amorphous InGaZnO4 with 6.9 OH per nm², surface Zn atom (bonded to 3 O, and to Cl of the adsorbate; 3.3 Å below the adsorbate-free surface's top heavy atom) beside reacted GaCl3 (split into Cl2Ga (on O) and Cl (on Zn)), coverage 0.86 per nm²; HSE06 ΔSCF on r2SCAN+rVV10 geometries (remark: its lab check passed, but had no case like this; one small patch, and a learned potential made the glass; the surface is metastable, as it has a lower form; its calibration, in a metal, may not carry over; other products may be lower); Zn 2p3/2 core ionization energy (relative to the vacuum level of the surface with no adsorbate, calibrated using one experimental peak) 1026.24 eV
hydroxylated w-ZnO(0001) with a bridging OH coverage of 5.6 nm⁻², surface Zn atom (bonded to 3 O, and to Cl of the adsorbate; 1.4 Å below the adsorbate-free surface's top heavy atom) beside the adsorbed product of the step O-H* + AlCl3 → O-AlCl2* + HCl, areal coverage of 0.92 per square nanometer; HSE06 ΔSCF on r2SCAN+rVV10 geometries (remark: its lab check passed, but had no case like this; the slab has an unscreened polarization field; the slab's own field lowers the top's lines by roughly 0.2 eV against the substrate's; its calibration, in a metal, may not carry over; the product may have lower forms); Zn 2p3/2 core ionization energy (relative to the vacuum level of the surface with no adsorbate, calibrated using one experimental peak) 1024.55 eV
amorphous Al2O3 surface at a coverage of 7.2 OH per nm², Zn atom (in C2H5Zn; bonded to C, and to 3 O of the surface) of reacted ZnEt2 (split into C2H5Zn (on O) and C2H5 (on Al)), areal coverage of 0.45 per square nanometer; HSE06 ΔSCF on r2SCAN+rVV10 geometries (remark: its lab check passed, but had no case like this; one small patch, and a learned potential made the glass; the surface is metastable, as it has a lower form; its calibration, in a metal, may not carry over; other products may be lower); Zn 2p3/2 core ionization energy (relative to the vacuum level of the surface with no adsorbate, calibrated using one experimental peak) 1026.86 eV